First-principles data

clean GaAs(111)B-2×2, neutral Ge atom on Ga's site, 1.66 nm² cell | rev-vdW-DF2//r2SCAN+rVV10 (remark: r2SCAN+rVV10 missed its lab check; a structure isn't fully relaxed; includes a rearrangement of the surface) | ΔE_seg (L6 → L4), <0 favourable -0.12 eV